Computed values

La2PoTe [P4/mmm] by RPA@r2SCAN -> mixing enthalpy with respect to Fm-3m LaPo and Fm-3m LaTe 8.152 meV/atom